Simulation summary

Crystal & Case & Method & Remark & Result \\
\hline
hydroxylated m-HfO$_{2}$(-111) with terminal and bridging OH coverages of 2.3 and 2.3 nm⁻² & O atom (bonded to H and C; donating an H bond to O) of intact adsorbed HCOOH, areal coverage of 0.76 per square nanometer & PBEsol ΔSCF on r²SCAN+rVV10 geometries & its lab check passed, but had no case like this; at best metastable, as a reacted form is lower & BE(O 1s) relative to E$_{vac}$ of the surface prior to adsorption (single-line experimental calibration) 538.91 eV; O 1s BE shift from the substrate signal 3.56 eV \\
low-cristobalite SiO$_{2}$ (101) facet terminated by single silanols at 4.9/nm² & surface O atom (bonded to H and Si, and to V of the adsorbate; donating an H bond to O; 0.3 Å below the adsorbate-free surface's top heavy atom) beside intact adsorbed VOCl3, areal coverage of 0.61 per square nanometer & HSE06 ΔSCF on r²SCAN+rVV10 geometries & its lab check passed, but had no case like this & BE(O 1s) relative to E$_{vac}$ of the surface prior to adsorption (single-line experimental calibration) 538.97 eV; O 1s BE shift from the substrate signal 1.02 eV \\
am-Al$_{2}$O$_{3}$ with a surface F concentration of 7.2 at./nm² & surface O atom (bonded to 2 Al, and to B of the adsorbate; 2.0 Å below the adsorbate-free surface's top heavy atom) beside intact adsorbed BF3, areal coverage of 0.90 per square nanometer & r²SCAN ΔSCF on r²SCAN+rVV10 geometries & its lab check passed, but had no case like this; one small patch, and a learned potential made the glass; the surface is metastable, as it has a lower form; a bond of the surface opens & BE(O 1s) relative to E$_{vac}$ of the surface prior to adsorption (single-line experimental calibration) 538.52 eV; O 1s BE shift from the substrate signal 0.80 eV; O 1s initial-state shift vs. the substrate line 0.21 eV; final-state (screening) contribution to the O 1s binding energy shift from the substrate line 0.59 eV \\